Computed values

LaHgTc2O8 [P-3m1] was studied in HSE06, where its maximum absolute local magnetic moment on Tc (atomic-sphere integration) equals 0.21 μB.